{"compound": "Al4Ni3", "space_group": "C2/m, monoclinic", "system": "-1% uniaxial strain along [001]", "method": "DFT-PBE", "maximum first-shell Ni–neighbour separation r_max [Å]": 2.523, "mean transverse normal strain [%]": 0.538}
{"compound": "Ni4ZnO5", "space_group": "Immm", "system": "-0.75% biaxial strain in the (001) plane", "method": "DFT-PBEsol", "maximum first-shell Ni–neighbour separation r_max [Å]": 2.086, "relative change in the (001) interplanar spacing [%]": 1.077}
{"compound": "RuNiGe2", "space_group": "Pmn21", "system": "-1% biaxial strain in the (010) plane", "method": "DFT-r2SCAN", "maximum first-shell Ni–neighbour separation r_max [Å]": 2.570, "relative change in the (010) interplanar spacing [%]": 0.883}
{"compound": "Cu5Ni", "space_group": "C2/m, monoclinic", "system": "-2% biaxial strain in the (001) plane", "method": "DFT-r2SCAN", "maximum first-shell Ni–neighbour separation r_max [Å]": 2.532, "relative change in the (001) interplanar spacing [%]": 1.456}
{"compound": "CoCuNi2", "space_group": "C2/m, monoclinic", "system": "+1% biaxial strain in the (001) plane", "method": "DFT-PBEsol", "maximum first-shell Ni–neighbour separation r_max [Å]": 2.495, "relative change in the (001) interplanar spacing [%]": -0.989}
{"compound": "Ni3PdSi4", "space_group": "Pm, monoclinic", "system": "+3.6% uniaxial strain along [001]", "method": "DFT-r2SCAN", "maximum first-shell Ni–neighbour separation r_max [Å]": 2.832, "mean transverse normal strain [%]": -1.210}
{"compound": "NiSi4Ti", "space_group": "Amm2, orthorhombic", "system": "at 2.5 GPa", "method": "DFT-r2SCAN", "maximum first-shell Ni–neighbour separation r_max [Å]": 2.698, "volume strain ε_V [%]": -2.062}
{"compound": "Mo2NiSi4Ti", "space_group": "Pm, monoclinic", "system": "-2% uniaxial strain along [100]", "method": "DFT-PBE", "maximum first-shell Ni–neighbour separation r_max [Å]": 2.558, "mean transverse normal strain [%]": 0.719}
{"compound": "CoFe3NiPd", "space_group": "Cm, monoclinic", "system": "+1.2% uniaxial strain along [001]", "method": "DFT-PBEsol", "maximum first-shell Ni–neighbour separation r_max [Å]": 2.665, "mean transverse normal strain [%]": -0.412}
{"compound": "CuNi", "space_group": "Pmmn, orthorhombic", "system": "+0.75% biaxial strain in the (001) plane", "method": "DFT-PBEsol", "maximum first-shell Ni–neighbour separation r_max [Å]": 2.545, "relative change in the (001) interplanar spacing [%]": -0.710}
{"compound": "Co2GeNi2Si3", "space_group": "Pm, monoclinic", "system": "-1.5% biaxial strain in the (001) plane", "method": "DFT-PBE", "maximum first-shell Ni–neighbour separation r_max [Å]": 2.856, "relative change in the (001) interplanar spacing [%]": 1.446}
{"compound": "NiPt3Si4", "space_group": "Pm", "system": "+2% biaxial strain in the (100) plane", "method": "DFT-PBE", "maximum first-shell Ni–neighbour separation r_max [Å]": 2.963, "relative change in the (100) interplanar spacing [%]": -1.613}
{"compound": "Ge4Ni3Pd", "space_group": "Pm, monoclinic", "system": "at 10 GPa", "method": "DFT-PBEsol", "maximum first-shell Ni–neighbour separation r_max [Å]": 2.806, "volume strain ε_V [%]": -5.540}
{"compound": "Al2CuNi", "space_group": "Imm2, orthorhombic", "system": "+1% uniaxial strain along [001]", "method": "DFT-PBEsol", "maximum first-shell Ni–neighbour separation r_max [Å]": 2.816}
{"compound": "Ni3Ta", "space_group": "Pmmn, orthorhombic", "method": "DFT-PBEsol", "maximum first-shell Ni–neighbour separation r_max [Å]": 2.668}
{"compound": "IrPt2NiSi4", "space_group": "Pm", "system": "-3% biaxial strain in the (100) plane", "method": "DFT (LDA)", "maximum first-shell Ni–neighbour separation r_max [Å]": 2.835, "relative change in the (100) interplanar spacing [%]": 3.073}
{"compound": "IrNi2PdSi4", "space_group": "Pm, monoclinic", "system": "+1% biaxial strain in the (010) plane", "method": "DFT-PBEsol", "maximum first-shell Ni–neighbour separation r_max [Å]": 2.834, "relative change in the (010) interplanar spacing [%]": -1.528}
{"compound": "CoNi2Si6", "space_group": "Immm, orthorhombic", "system": "+1.5% biaxial strain in the (001) plane", "method": "DFT-PBEsol", "maximum first-shell Ni–neighbour separation r_max [Å]": 2.345, "relative change in the (001) interplanar spacing [%]": -1.030}
{"compound": "Co3NiSi8", "space_group": "Cmmm", "method": "DFT-PBE", "maximum first-shell Ni–neighbour separation r_max [Å]": 2.354}
{"compound": "CoMnNi2", "space_group": "Pmmm, orthorhombic", "system": "-0.8% biaxial strain in the (001) plane", "method": "DFT-PBEsol", "remark": "not the ground state", "maximum first-shell Ni–neighbour separation r_max [Å]": 2.535, "relative change in the (001) interplanar spacing [%]": 0.423}
{"compound": "Ge3Ni4Si", "space_group": "Pmn21, orthorhombic", "system": "+2% uniaxial strain along [001]", "method": "DFT (LDA)", "maximum first-shell Ni–neighbour separation r_max [Å]": 2.809, "mean transverse normal strain [%]": -0.638}
{"compound": "NiPdPt2Si4", "space_group": "Pm, monoclinic", "system": "-1% uniaxial strain along [001]", "method": "DFT-PBE", "maximum first-shell Ni–neighbour separation r_max [Å]": 2.857, "mean transverse normal strain [%]": 0.348}
{"compound": "PtNiSi2", "space_group": "Pmc21", "system": "-3% uniaxial strain along [001]", "method": "DFT-PBE", "maximum first-shell Ni–neighbour separation r_max [Å]": 2.850, "mean transverse normal strain [%]": 0.976}
{"compound": "Al2NiZn", "space_group": "P21/m, monoclinic", "system": "-2% biaxial strain in the (010) plane", "method": "DFT-PBE", "maximum first-shell Ni–neighbour separation r_max [Å]": 3.003, "relative change in the (010) interplanar spacing [%]": 2.708}
{"compound": "Ni3Sn4", "space_group": "C2/m, monoclinic", "system": "-0.5% uniaxial strain along [001]", "method": "DFT-PBEsol", "maximum first-shell Ni–neighbour separation r_max [Å]": 2.733, "mean transverse normal strain [%]": 0.166}
{"compound": "Ni5S8", "space_group": "C2/m, monoclinic", "system": "+1% biaxial strain in the (001) plane", "method": "DFT-PBE", "maximum first-shell Ni–neighbour separation r_max [Å]": 2.679, "relative change in the (001) interplanar spacing [%]": -0.645}
{"compound": "MnP-type nickel monogermanide", "method": "DFT-PBE", "maximum first-shell Ni–neighbour separation r_max [Å]": 2.827}
{"compound": "CoNi3Si8", "space_group": "Pmmm, orthorhombic", "system": "-1.5% biaxial strain in the (001) plane", "method": "DFT-r2SCAN", "maximum first-shell Ni–neighbour separation r_max [Å]": 2.333, "relative change in the (001) interplanar spacing [%]": 0.990}
{"compound": "CoNi4Si10", "space_group": "C2/m, monoclinic", "system": "-1% biaxial strain in the (001) plane", "method": "DFT-PBEsol", "maximum first-shell Ni–neighbour separation r_max [Å]": 2.351, "relative change in the (001) interplanar spacing [%]": 1.159}
{"compound": "NiPd4Pt3Si8", "space_group": "Pm, monoclinic", "system": "at 9 GPa", "method": "DFT (LDA)", "maximum first-shell Ni–neighbour separation r_max [Å]": 2.428, "volume strain ε_V [%]": -4.160}
{"compound": "BiGaNi6", "space_group": "Pmm2, orthorhombic", "method": "DFT-PBE", "maximum first-shell Ni–neighbour separation r_max [Å]": 2.870}
{"compound": "F4MnNi", "space_group": "Cmmm, orthorhombic", "system": "-2.4% uniaxial strain along [100]", "method": "DFT-PBEsol", "maximum first-shell Ni–neighbour separation r_max [Å]": 2.028, "mean transverse normal strain [%]": 0.496}